Simulation summary

Q: What does r2SCAN give for orthorhombic Au3Nb in Pmmn, no. 59?
A: The formation energy is -0.1 eV/atom.

Task: estimate the HSE06+D3(BJ) result for orthorhombic HfS4W in Cmm2, no. 35 (remark: doubtful: it includes the strain energy of another functional's geometry).
Answer: formation energy -1.2 eV/atom

Q: What does r2SCAN give for tetragonal Co3NiRu3 in I4mm, no. 107 (remark: doubtful)?
A: The formation energy is 0.2 eV/atom.

Task: estimate the r2SCAN result for EuCuSCl in P4/nmm (remark: doubtful: it includes the strain energy of another functional's geometry).
Answer: formation energy -1.5 eV/atom

Q: What does r2SCAN give for MgPd5Ag2 in I4/mmm?
A: The formation energy is -0.3 eV/atom.

Task: estimate the LDA result for monoclinic Li2S6SiTl2 in Cc, no. 9 (remark: doubtful: it includes the strain energy of another functional's geometry).
Answer: formation energy -0.7 eV/atom

Q: What does MS2 give for monoclinic BiO8SbSrZr in Cm, no. 8 (remark: doubtful: it includes the strain energy of another functional's geometry)?
A: The formation energy is -2.0 eV/atom.

Task: estimate the PBEsol result for cubic F6NbPb in Fm-3m, no. 225.
Answer: formation energy -2.7 eV/atom

Q: What does r2SCAN give for Nb2Co2GaSb in I-42d?
A: The formation energy is -0.4 eV/atom.

Task: estimate the PBEsol result for tetragonal CuN2Ni7 in P4/mmm, no. 123.
Answer: formation energy 0.0 eV/atom

Q: What does OFR2 give for monoclinic Mo3SSe7Ti in Pm, no. 6 (remark: doubtful: it includes the strain energy of another functional's geometry)?
A: The formation energy is -0.8 eV/atom.

Q: What does PBEsol give for orthorhombic Co5Ni3Pt2 in Amm2, no. 38?
A: The formation energy is 0.0 eV/atom.